First-principles data

Within hybrid DFT (HSE06), tetragonal aluminium phosphide (P4$_{2}$/mnm, no. 136) is found to have a D$_{calc}$ of 2.238 g/cm3, a mean nearest-neighbour distance of 2.355 angstrom, an a of 6.646 angstrom, a lattice parameter c of 3.894 angstrom and a mean P-site bond distance (CN = 4) of 2.372 angstrom. Measurements on AlP (cubic, F-43m) find a density of 2.4 g/cm³ (300 K).

trigonal Ba$_{2}$Pt$_{3}$ (P$\bar{3}$m1, no. 164) was studied in DFT (r2SCAN), where its D$_{calc}$ equals 8.270 g/cm3, its mean nearest-neighbour distance equals 2.765 angstrom, its a equals 4.602 angstrom, its lattice parameter c equals 9.413 angstrom and its Pt–neighbour distance averaged over the 6 closest atoms equals 2.714 angstrom.

Within DFT (r2SCAN), orthorhombic ordered MgS$_{0.25}$Se$_{0.25}$Te$_{0.5}$ (Amm2, no. 38) is found to have a D$_{calc}$ of 3.341 g/cm3, a mean nearest-neighbour distance of 2.589 angstrom, an a of 4.346 angstrom, a cell parameter along the b axis of 8.695 angstrom, a lattice parameter c of 12.19 angstrom and a mean Mg-site bond distance (CN = 4) of 2.659 angstrom.

Within DFT (PBEsol), W3VN4 (P3m1) is found to have a D$_{calc}$ of 12.11 g/cm3, a mean nearest-neighbour distance of 1.934 angstrom, an a of 2.925 angstrom, a lattice parameter c of 12.18 angstrom and a mean V-site bond distance (CN = 4) of 1.867 angstrom.

antiperovskite Cr$_{3}$GaN (Pm$\bar{3}$m, no. 221) was studied in DFT (r2SCAN), where its D$_{calc}$ equals 7.237 g/cm3, its mean nearest-neighbour distance equals 2.059 angstrom, its a equals 3.803 angstrom and its mean Cr-site bond distance (CN = 2) equals 1.902 angstrom. When it is measured, a = 3.868 Å (cubic).

Within r2SCAN+D3(BJ), tetragonal H$_{4}$LiNS$_{4}$W (I$\bar{4}$, no. 82) is found to have a D$_{calc}$ of 3.036 g/cm3, a mean nearest-neighbour distance of 1.686 angstrom, an a of 7.899 angstrom, a lattice parameter c of 5.909 angstrom and a mean Li-site bond distance (CN = 4) of 2.443 angstrom.

orthorhombic Hf$_{2}$Pt$_{3}$Zn$_{3}$Zr (Amm2, no. 38) was studied in DFT (r2SCAN), where its D$_{calc}$ equals 13.22 g/cm3, its mean nearest-neighbour distance equals 2.667 angstrom, its a equals 3.502 angstrom, its cell parameter along the b axis equals 12.39 angstrom, its lattice parameter c equals 7.117 angstrom and its Zr–neighbour distance averaged over the 11 closest atoms equals 2.932 angstrom.

Sc3ZrAs2 (P-4m2) was studied in DFT (r2SCAN), where its D$_{calc}$ equals 5.195 g/cm3, its mean nearest-neighbour distance equals 2.783 angstrom, its a equals 4.012 angstrom, its lattice parameter c equals 7.466 angstrom and its mean As-site bond distance (CN = 9) equals 2.873 angstrom.

trigonal lithium monosilicide (P3m1, no. 156) was studied in r2SCAN+D3(BJ), where its D$_{calc}$ equals 1.722 g/cm3, its mean nearest-neighbour distance equals 2.467 angstrom, its a equals 3.765 angstrom and its average first-shell bond length around the Li site equals 2.595 angstrom. Experimentally, LiSi (I41/a) has a density of 1.852 g/cm³.

Within DFT (r2SCAN), tetragonal ordered GaAs$_{0.25}$P$_{0.75}$ (I$\bar{4}$2m, no. 121) is found to have a D$_{calc}$ of 4.450 g/cm3, a mean nearest-neighbour distance of 2.371 angstrom, an a of 5.504 angstrom, a lattice parameter c of 11.01 angstrom and a mean P-site bond distance (CN = 4) of 2.366 angstrom.

Within DFT (r2SCAN), tetragonal AsLi$_{2}$O$_{4}$Tl (I$\bar{4}$2m, no. 121) is found to have a D$_{calc}$ of 5.561 g/cm3, a mean nearest-neighbour distance of 1.928 angstrom, an a of 5.358 angstrom and a lattice parameter c of 7.430 angstrom.

Within DFT (r2SCAN), Cu3PdNi4 (R-3m) is found to have a D$_{calc}$ of 9.632 g/cm3, a mean nearest-neighbour distance of 2.524 angstrom, an a of 5.048 angstrom, a lattice parameter c of 12.47 angstrom, a Pd–neighbour distance averaged over the 12 closest atoms of 2.531 angstrom and a Cu–neighbour distance averaged over the 12 closest atoms of 2.531 angstrom.